First-principles data

Compound	Symmetry	Theory	Electronic DOS in a window of about ±0.4 eV centered on the Fermi energy [states/eV per atom]
AlB2-type TaB2	#191	DFT-PBEsol	0.330